r2SCAN+rVV10 gives SOCl2 adsorbed on a bare TiN(100) slab (molecularly adsorbed at 0.86 per nm²) (remark: partly dissociated, with a bond stretched by over 18%; at best metastable, as a reacted form is lower in r2SCAN+rVV10) a net Bader charge on the adsorbate of -1.42 e and a work function change on adsorption of 1.48 eV.
r2SCAN+rVV10 gives Ta(NtBu)(NEt2)3 adsorbed on bare Co(0001) (molecularly adsorbed at 0.68 per nm²) (remark: partly dissociated, with a bond stretched by over 18%) a net Bader charge on the adsorbate of -0.11 e, a work function change on adsorption of -1.48 eV and a magnitude of the adsorbate's Hirshfeld spin moment of 0.17 μB.
rev-vdW-DF2 predicts that RhCl on MnP-type RhSi(011), Si-terminated, in the b < a < c axis setting (remark: some starts fell apart, so it may be short-lived) has a net Bader charge on the adsorbate of -0.96 e, a work function change on adsorption (one adsorbate per 1.58 nm²) of 0.29 eV and a highest harmonic wavenumber of the adsorbate of 326 cm-1.
r2SCAN+rVV10 gives N2O on clean Ru(0001) (molecularly adsorbed at 0.99 per nm²) (remark: at best metastable, as a reacted form is lower in r2SCAN+rVV10) a net Bader charge on the adsorbate of -1.22 e and a work function change on adsorption of 0.34 eV.
rev-vdW-DF2 gives CHC on Rh(111) with 3.0 preadsorbed I atoms per nm² (periodic surface cell of 1.01 square nanometres) a net Bader charge on the adsorbate of -0.54 e, a work function change on adsorption of -0.11 eV and a highest harmonic wavenumber of the adsorbate of 3038 cm-1.
rev-vdW-DF2 predicts that MoH2Cp2 adsorbed on Mo(110) precovered with 11.4 NH per nm² (periodic surface cell of 1.75 square nanometres) (remark: it may split as it lands) has a net Bader charge on the adsorbate of -0.05 e, a work function change on adsorption of -0.12 eV and a highest harmonic wavenumber of the adsorbate of 3164 cm-1.
r2SCAN+rVV10 predicts that atomic F adsorbed on dried amorphous SiO2, with strained, exposed Si and 1.4 free OH per nm² (coverage of 0.69 nm⁻²) (remark: one small patch, and a learned potential made the glass; the surface is metastable, as it has a lower form) has a net Bader charge on the adsorbate of -0.86 e, a vacuum level shift on adsorption of 0.23 eV and a magnitude of the adsorbate's Hirshfeld spin moment of 0.00 μB.
r2SCAN+rVV10 predicts that MgCp2 adsorbed on bare Cu(111) (molecularly adsorbed at 1.14 per nm²) (remark: partly dissociated, with a bond stretched by over 18%; at best metastable, as a reacted form is lower in r2SCAN+rVV10) has a net Bader charge on the adsorbate of 0.35 e and a work function change on adsorption of -0.77 eV.